{"formula": "BaSr2CrO5", "sg": "I4/mcm, no. 140", "case": "evaluated at temperature T = 300 K", "xc": "r2SCAN+U", "frequency at which the normalised accumulated lattice thermal conductivity for 100 nm crystallites reaches 50% [cm-1]": 72, "frequency at which the normalised accumulated lattice thermal conductivity for 100 nm crystallites reaches 90% [cm-1]": 329}